Computed values

crystal; space group; method; result; experimental value
TaZrSe₂; P6₃/mmc; DFT (r2SCAN); "density 8.188 g/cm³; mean distance to the nearest neighbour 2.619 Å; lattice constant a 3.376 Å; lattice constant c 17.67 Å; mean distance from the Zr site to its 2 nearest neighbours 2.718 Å"; -
WIr₄Ag₃; I4/mmm; DFT (r2SCAN); "density 17.20 g/cm³; mean distance to the nearest neighbour 2.725 Å; lattice constant a 3.979 Å; lattice constant c 15.57 Å; mean distance from the Ir site to its 12 nearest neighbours 2.794 Å"; -
CsTlRuCl₆; F4̄3m; DFT (r2SCAN); "density 4.299 g/cm³; mean distance to the nearest neighbour 2.606 Å; lattice constant a 10.02 Å; mean distance from the Cl site to its first shell of neighbours 2.338 Å"; -
ordered LiIn₀.₅Ga₀.₅Te₂; I4̄2m; DFT (r2SCAN); "density 4.700 g/cm³; mean distance to the nearest neighbour 2.686 Å; lattice constant a 6.194 Å; lattice constant c 13.05 Å; mean distance from the Li site to its 4 nearest neighbours 2.734 Å"; -
post-perovskite Mn₂O₃; -; DFT (r2SCAN); "density 5.530 g/cm³; mean distance to the nearest neighbour 1.961 Å; lattice constant a 2.853 Å; lattice constant b 9.439 Å; lattice constant c 7.041 Å; mean distance from the Mn site to its first shell of neighbours 2.126 Å"; Mn2O3 (α, Ia-3): density 4.89 g/cm³ (298 K)
Mg₃Pd₄Hg₂; P3̄m1; DFT (r2SCAN); "density 9.829 g/cm³; mean distance to the nearest neighbour 2.727 Å; lattice constant a 4.553 Å; lattice constant c 8.467 Å; mean distance from the Hg site to its 14 nearest neighbours 2.977 Å"; -
PdBi₂F₁₂; P1̄; r²SCAN+rVV10; "density 6.504 g/cm³; mean distance to the nearest neighbour 2.027 Å; lattice constant a 5.134 Å; lattice constant b 5.172 Å; lattice constant c 8.012 Å; mean distance from the Bi site to its 6 nearest neighbours 2.201 Å"; -
Zr₃Ru; Pm3̄n; DFT (r2SCAN); "density 7.846 g/cm³; mean distance to the nearest neighbour 2.786 Å; lattice constant a 5.413 Å; mean distance from the Zr site to its 14 nearest neighbours 3.145 Å"; -
Al₂Se₃S₂; Cm; r²SCAN+D3(BJ); "density 3.607 g/cm³; mean distance to the nearest neighbour 2.366 Å; lattice constant a 12.61 Å; lattice constant b 3.662 Å; lattice constant c 8.815 Å; β of the conventional cell 126.6 °"; -
Y₂LuHf₃Ir₆; Immm; DFT (r2SCAN); "density 15.41 g/cm³; mean distance to the nearest neighbour 2.857 Å; lattice constant a 4.587 Å; lattice constant b 6.968 Å; lattice constant c 13.77 Å; mean distance from the Lu site to its 8 nearest neighbours 2.854 Å"; -
WPt₃; P4/mmm; DFT (r2SCAN); "density 20.80 g/cm³; mean distance to the nearest neighbour 2.745 Å; lattice constant a 2.773 Å; lattice constant c 7.987 Å; mean distance from the Pt site to its 12 nearest neighbours 2.804 Å"; -
ReWS₄; R3m; rev-vdW-DF2; "density 7.739 g/cm³; mean distance to the nearest neighbour 2.411 Å; lattice constant a 3.176 Å; lattice constant c 36.72 Å; mean distance from the W site to its 6 nearest neighbours 2.419 Å"; -
ordered Ba₀.₅Sr₀.₅ZrO₃; P4/mmm; DFT (PBEsol); "density 5.814 g/cm³; mean distance to the nearest neighbour 2.250 Å"; -
CdSnTe2; P4/mmm; DFT (r2SCAN); "density 6.731 g/cm³; mean distance to the nearest neighbour 3.106 Å; lattice constant a 4.393 Å; lattice constant c 6.218 Å; mean distance from the Cd site to its 6 nearest neighbours 3.107 Å"; -
Li₂YScTe₄; Imma; DFT (r2SCAN); "density 4.963 g/cm³; mean distance to the nearest neighbour 2.994 Å; lattice constant a 8.480 Å; lattice constant b 8.603 Å; lattice constant c 12.07 Å"; -
Zr₂Ru₃Ni; R3̄m; DFT (r2SCAN); "density 9.598 g/cm³; mean distance to the nearest neighbour 2.675 Å; lattice constant a 5.152 Å; lattice constant c 12.29 Å; mean distance from the Ru site to its 6 nearest neighbours 2.561 Å"; -
LiTiIrSn; F-43m; DFT (PBEsol); "density 10.01 g/cm³; mean distance to the nearest neighbour 2.701 Å; lattice constant a 6.238 Å; mean distance from the Ir site to its 8 nearest neighbours 2.701 Å"; -
BaCo₂Pb₂; I4/mmm; DFT (PBEsol); "density 9.502 g/cm³; mean distance to the nearest neighbour 2.767 Å; lattice constant a 4.531 Å; lattice constant c 11.40 Å; mean distance from the Pb site to its 4 nearest neighbours 2.555 Å"; -
TiRuP₂O₈; Amm2; DFT (r2SCAN); "density 3.084 g/cm³; mean distance to the nearest neighbour 1.678 Å; lattice constant a 6.269 Å; lattice constant b 3.714 Å; lattice constant c 15.68 Å; mean distance from the P site to its 6 nearest neighbours 2.467 Å"; -
RuAg; Pm3̄m; DFT (r2SCAN); "density 11.33 g/cm³; mean distance to the nearest neighbour 2.710 Å; lattice constant a 3.129 Å; mean distance from the Ag site to its 8 nearest neighbours 2.710 Å"; -
ordered InP₀.₅As₀.₅; P4̄m2; DFT (r2SCAN); "density 5.143 g/cm³; mean distance to the nearest neighbour 2.587 Å; lattice constant a 4.247 Å; lattice constant c 6.005 Å; shortest distance from In to another atom 2.573 Å"; -
Ca₂CuAgMnO₂S₂; I4̄m2; DFT (PBEsol); "density 5.033 g/cm³; mean distance to the nearest neighbour 2.353 Å; lattice constant a 3.880 Å; lattice constant c 17.64 Å; mean distance from the Mn site to its 4 nearest neighbours 1.940 Å"; -
Au₂InSeS₂; Cc; DFT (r2SCAN); "density 7.645 g/cm³; mean distance to the nearest neighbour 2.412 Å; lattice constant a 8.421 Å; lattice constant b 11.37 Å; lattice constant c 7.151 Å; β of the conventional cell 124.2 °"; -
La₄BiTe₃; Cmmm; DFT (r2SCAN); "density 6.821 g/cm³; mean distance to the nearest neighbour 3.268 Å; lattice constant a 9.238 Å; lattice constant b 13.07 Å; lattice constant c 4.626 Å; mean distance from the Bi site to its 6 nearest neighbours 3.268 Å"; -